| Crystal | Space group | System | Functional | Remark | Substitution energy [eV] |
|---|---|---|---|---|---|
| Ti$_{2}$MoC$_{3}$ | Pnma | Sc$_{Ti}$ (site 1 of 2), 1 out of 16 | PET-OMAD-S (machine-learned potential) | - | 0.57 |
| La$_{2}$CoCuC | P4/mmm | Pt$_{Cu}$, 1 out of 6 | r²SCAN+SOC | - | -1.89 |
| Zn2WO4 | C2/c | In substituting for Zn, 1 in 8 | r²SCAN | - | 0.63 |
| Zr$_{5}$Ga$_{2}$Sb | Fmmm | Ge$_{Sb}$, 1 out of 4 | r²SCAN+SOC | - | 0.38 |
| tetragonal FeSi$_{2}$ | - | Re$_{Si}$, 1 out of 16 | AM05 | doubtful: it includes the strain energy of another functional's geometry | 2.15 |
| cubic Hf$_{3}$N$_{4}$ | I$\bar{4}$3d | Ba$_{Hf}$, 1 out of 12 | SevenNet-l3i5 (machine-learned potential) | - | 6.36 |
| Sc5Al3N8 | P-4 | C substituting for N (next to 2 Al and 2 Sc), 1 in 16 | PBEsol | - | 4.45 |
| Y5Si3 | Fmmm | Ga substituting for Si (10-fold site), 1 in 12 | r²SCAN | - | 0.12 |
| monoclinic CaGe$_{2}$O$_{5}$ | - | Si$_{Ge}$ (6-fold site), 1 out of 8 | MS-PBEl | doubtful: it includes the strain energy of another functional's geometry | -2.64 |
| double perovskite MgLa$_{2}$GeO$_{6}$ | - | Ag$_{Mg}$, 1 out of 4 | SevenNet-0 (machine-learned potential) | - | 6.19 |
| Hg4SSe3 | Pmn21 | Cl substituting for Se (site 1 of 2), 1 in 12 | vdW-DF2 | doubtful: it includes the strain energy of another functional's geometry | -0.62 |
| Pd$_{2}$In$_{3}$ | P$\bar{3}$m1 | As$_{In}$ (6-fold site), 1 out of 18 | HSE06 | doubtful: it includes the strain energy of another functional's geometry | 1.10 |
| WMoS$_{2}$Se$_{2}$ | Pmn2$_{1}$ | Sc$_{W}$, 1 out of 4 | MACE-MPA-0 (machine-learned potential) | doubtful: it includes the strain energy of another functional's geometry | -1.15 |
| Mg$_{3}$Ir$_{2}$CuIn$_{3}$ | P$\bar{6}$2m | Ca$_{Mg}$, 1 out of 9 | LDA | doubtful: it includes the strain energy of another functional's geometry | -0.17 |
| Ca$_{2}$MgO$_{3}$ | P$\bar{3}$m1 | S$_{O}$ (next to 3 Ca and 3 Mg), 1 out of 12 | r²SCAN | - | 3.40 |
| Cd$_{7}$Se$_{6}$Te | R3m | Cu$_{Cd}$ (site 5 of 7), 1 out of 21 | BEEF-vdW | doubtful: it includes the strain energy of another functional's geometry | 1.53 |
| Sr$_{4}$Hf$_{3}$TiO$_{12}$ | P$\bar{1}$ | F$_{O}$ (site 5 of 6), 1 out of 24 | N12 | doubtful: it includes the strain energy of another functional's geometry | 0.15 |
| stibnite Sb$_{2}$S$_{3}$ | Pnma | Se$_{S}$ (2-fold site), 1 out of 24 | r²SCAN-L | doubtful: it includes the strain energy of another functional's geometry | 0.11 |
| Al2GeSe | I-42d | I substituting for Se, 1 in 10 | MACE-MPA-0 (machine-learned potential) | - | 1.18 |
| Al4Hf2ZrC6 | R-3m | Sn substituting for Al (site 1 of 2), 1 in 16 | SCAN+rVV10 | doubtful: it includes the strain energy of another functional's geometry | 2.30 |
| TiCoPdGa | F$\bar{4}$3m | Hg$_{Ga}$, 1 out of 8 | r²SCAN | doubtful: it includes the strain energy of another functional's geometry | 1.44 |
| Ag$_{3}$Te | Pm$\bar{3}$m | Au$_{Ag}$, 1 out of 24 | AM05 | doubtful: it includes the strain energy of another functional's geometry | 0.14 |
| WNbS4 | P-6m2 | Fe substituting for Nb, 1 in 4 | r²SCAN | doubtful: it includes the strain energy of another functional's geometry | 2.29 |
| Mn$_{2}$AuS$_{4}$ | Fd$\bar{3}$m | Bi$_{Au}$, 1 out of 4 | MS-B86bl | doubtful: it includes the strain energy of another functional's geometry | 1.24 |